Computed values

LaMg₆In₆ (space group No. 71) was studied in r2SCAN meta-GGA, where its spectral extent of optical hyperbolicity equals 0.00 eV and its average interband contribution to Im(ε) in the 800–2500 nm range equals 61.